r2SCAN run on LaCoRh2Ga4 (space group No. 166) finished: mean Bader charge (La) = 1.47 e, mean Bader charge (Co) = -0.08 e, mean Bader charge (Rh) = -1.02 e, mean Bader charge (Ga) = 0.16 e
r2SCAN+U run on CuMnRuO6 (space group No. 15) finished: mean Bader charge (Cu) = 1.34 e, mean Bader charge (Mn) = 2.01 e, mean Bader charge (Ru) = 2.22 e, mean Bader charge (O) = -0.93 e
r2SCAN+U+rVV10 run on MgNi(OH)2Cl2 (space group P3m1) finished: mean Bader charge (Mg) = 1.75 e, mean Bader charge (Ni) = 1.29 e, mean Bader charge (O) = -1.36 e, mean Bader charge (H) = 0.59 e, mean Bader charge (Cl) = -0.75 e
r2SCAN run on V4Mo2C3As3 (space group C2/c) finished: mean Bader charge (V) = 1.36 e, mean Bader charge (Mo) = 1.11 e, mean Bader charge (C) = -1.67 e, mean Bader charge (As) = -0.88 e
r2SCAN run on ErMo6Se8 (space group R-3) finished: mean Bader charge (Er) = 1.94 e, mean Bader charge (Mo) = 0.82 e, mean Bader charge (Se) = -0.85 e
r2SCAN+rVV10 run on Y2InTe4 (space group No. 227) finished: mean Bader charge (Y) = 1.85 e, mean Bader charge (In) = 0.75 e, mean Bader charge (Te) = -1.11 e
r2SCAN+U run on MnNbO4 (space group C2/m) finished: mean Bader charge (Mn) = 1.89 e, mean Bader charge (Nb) = 2.82 e, mean Bader charge (O) = -1.18 e
r2SCAN run on AlAm3O5 (space group No. 140) finished: mean Bader charge (Al) = 2.53 e, mean Bader charge (Am) = 1.68 e, mean Bader charge (O) = -1.51 e
r2SCAN run on SrCuAs2 (space group No. 63) finished: mean Bader charge (Sr) = 1.43 e, mean Bader charge (Cu) = 0.08 e, mean Bader charge (As) = -0.76 e
r2SCAN+U run on CaFeF5 (space group P21/c) finished: mean Bader charge (Ca) = 1.71 e, mean Bader charge (Fe) = 2.16 e, mean Bader charge (F) = -0.77 e
r2SCAN run on Hf4MnPd15 (space group No. 123) finished: mean Bader charge (Hf) = 1.84 e, mean Bader charge (Mn) = 0.93 e, mean Bader charge (Pd) = -0.55 e
r2SCAN run on Ni7Sb3 (space group C2/m) finished: mean Bader charge (Ni) = -0.11 e, mean Bader charge (Sb) = 0.25 e
r2SCAN run on ScMo5 (space group No. 12) finished: mean Bader charge (Sc) = 1.33 e, mean Bader charge (Mo) = -0.27 e
r2SCAN+U run on Ba5Mn5O14 (space group Ama2) finished: mean Bader charge (Ba) = 1.60 e, mean Bader charge (Mn) = 1.85 e, mean Bader charge (O) = -1.23 e
r2SCAN run on Al2CrS4 (space group P-1) finished: mean Bader charge (Al) = 2.37 e, mean Bader charge (Cr) = 1.24 e, mean Bader charge (S) = -1.50 e
r2SCAN run on SrPt3Au9 (space group C2/m) finished: mean Bader charge (Sr) = 1.52 e, mean Bader charge (Pt) = -0.21 e, mean Bader charge (Au) = -0.10 e
r2SCAN+rVV10 run on CsBi4Te6 (space group No. 12) finished: mean Bader charge (Cs) = 0.79 e, mean Bader charge (Bi) = 0.71 e, mean Bader charge (Te) = -0.60 e
r2SCAN+rVV10 run on TlSb5S8 (space group Pc) finished: mean Bader charge (Tl) = 0.66 e, mean Bader charge (Sb) = 1.25 e, mean Bader charge (S) = -0.87 e
r2SCAN run on AgAsTeO6 (space group P-31c) finished: mean Bader charge (Ag) = 0.80 e, mean Bader charge (As) = 2.82 e, mean Bader charge (Te) = 3.38 e, mean Bader charge (O) = -1.17 e
r2SCAN run on Sc2MgIn3 (space group No. 65) finished: mean Bader charge (Sc) = 1.31 e, mean Bader charge (Mg) = 1.36 e, mean Bader charge (In) = -1.32 e
r2SCAN+rVV10 run on C4H2KN3O (space group P21/c) finished: mean Bader charge (K) = 0.88 e, mean Bader charge (C) = 0.89 e, mean Bader charge (O) = -1.29 e, mean Bader charge (N) = -1.36 e, mean Bader charge (H) = 0.48 e
r2SCAN run on Zr5Ge2Bi2 (space group No. 64) finished: mean Bader charge (Zr) = 1.25 e, mean Bader charge (Ge) = -1.69 e, mean Bader charge (Bi) = -1.43 e
r2SCAN run on Ba4CuZn2Si20 (space group Ama2) finished: mean Bader charge (Ba) = 1.35 e, mean Bader charge (Cu) = -0.34 e, mean Bader charge (Zn) = 0.03 e, mean Bader charge (Si) = -0.26 e
r2SCAN+rVV10 run on RbCd3Cl7 (space group C2/m) finished: mean Bader charge (Rb) = 0.87 e, mean Bader charge (Cd) = 1.22 e, mean Bader charge (Cl) = -0.65 e